DFT results

crystal; space group; system; functional; result
Al₃NAs₂; I4̄m2; biaxially strained by +3% in the (001) plane; PET-MAD-S 1.6+D3(BJ) (machine-learned potential); "strain energy 13.58 meV per atom; average in-plane normal stress (+ tensile, − compressive) 3.950 GPa"
Fr₅CuO₂Te; P4/mmm; -3% biaxial (110) strain at constant perpendicular cell length; PBEsol; "strain energy 11.26 meV per atom; average in-plane normal stress (+ tensile, − compressive) -1.695 GPa"
rock-salt indium(III) nitride; Fm3̄m; biaxially strained by -1.6% in the (110) plane; SOGGA; "strain energy 7.865 meV per atom; average in-plane normal stress (+ tensile, − compressive) -6.243 GPa"
In₃N₂P; P3m1; +2% strain applied along the [112̄0] axis; HISS; "strain energy 3.080 meV per atom; uniaxial stress (tension positive) 2.686 GPa"